Computed values

r2SCAN gives ordered AlAs$_{0.8}$P$_{0.2}$ [I$\bar{4}$, #82] (remark: doubtful) a CBM effective mass of 0.32 m0.
mBEEF gives Al$_{2}$PbS$_{4}$ [P4/nbm, #125] a CBM effective mass of 0.59 m0.
HISS gives a freestanding sheet of Ga$_{2}$Mg$_{2}$S$_{5}$ [P$\bar{3}$m1, #164] (2-layer slab) a CBM effective mass of 0.20 m0.
v2-sregTM gives CCuKSi [P4mm, #99] a CBM effective mass of 0.40 m0.
LDA predicts that GaInN$_{5}$Sc$_{3}$ [Imm2, #44] has a CBM effective mass of 0.31 m0.
HSE06 gives Rb2TeCl4I2 [I4/m] a CBM effective mass of 0.75 m0.
vdW-DF predicts that LaTaN2O [Pbcm] has a CBM effective mass of 0.73 m0.
LDA predicts that a freestanding sheet of SSb$_{2}$Te$_{2}$ [Pm, #6] (2-layer slab) has a CBM effective mass of 0.14 m0.